Calculated properties

[r²SCAN on HSE06 geometries] 4H-CSi (P6₃mc, No. 186), Cd incorporated on the Si sublattice (Cd_Si), 4H polytype, charge +1, spin 3/2, on the hexagonal site of Si, about C3v symmetry: integrated spin density summed over all C sites = 2.67 electrons, integrated spin density summed over all Cd sites = 0.21 electrons, integrated spin density summed over all Si sites = 0.11 electrons